| Compound | Space group | System | Functional | Result |
|---|---|---|---|---|
| Cu3Au-type Pt₃In | - | bismuth incorporated on the indium sublattice (Bi_In), sublattice concentration 1/8 | HSE06 hybrid DFT | density of states N(E) averaged over approximately E_F ± 0.4 eV 0.519 states/eV per atom |
| Zr₃AlC₂ MAX phase | - | germanium incorporated on the carbon sublattice (Ge_C), doped with 6.25% germanium | DFT (PBEsol) | density of states N(E) averaged over approximately E_F ± 0.4 eV 0.323 states/eV per atom |
| Rb₃AuI₂ | I4/mmm | (100) surface plane, 5.1 Å thick film | r2SCAN meta-GGA | surface energy σ 0.17 J/m2 |
| thallium monotelluride | C2/c | - | DFT (PBEsol) | unit-cell edge length a 14.23 Å; lattice parameter b 12.86 Å; lattice parameter c 6.074 Å |